The point defect Fe_B in Mg3BN3 (space group P4/mmm) (1 out of 8) was studied in r2SCAN meta-GGA (remark: doubtful: differences from other cells or methods may come from unequal k-meshes, smearings or other settings), where its largest single-site spin moment (m_max) equals 2.405 μ_B.
Within r2SCAN meta-GGA, the point defect Sb_Mo in Ni2Mo3O8 (nickel molybdenum oxide) (space group P6_3mc) (1 out of 6) is found to have a largest single-site spin moment (m_max) of 1.661 μ_B.
Ba2ScFeO6 (space group Fm-3m) was studied in r2SCAN meta-GGA (remark: not the ground state), where its largest single-site spin moment (m_max) equals 2.438 μ_B.
Within DFT (PBEsol), Ta substituting for Mg in karrooite (MgTi2O5) (space group Cmcm) (1 in 6) is found to have a largest single-site spin moment (m_max) of 0.242 μ_B.
The (110) surface of TiMnPtAl (space group F-43m) (8.5 Å film) was studied in HISS, where its largest single-site spin moment (m_max) equals 4.516 μ_B.
The point defect As_Fe in cubic BaFeO3 (1 out of 7) was studied in DFT (PBEsol) (remark: doubtful: the result may have an error that comes from the set-up or the analysis), where its largest single-site spin moment (m_max) equals 2.837 μ_B.
Within vdW-DF2, K4MnBr6 (potassium manganese bromide) (space group R-3c) is found to have a largest single-site spin moment (m_max) of 4.382 μ_B.
Cs2CuMnCl6 (space group I4/mmm) was studied in LDA+U, where its largest single-site spin moment (m_max) equals 4.339 μ_B.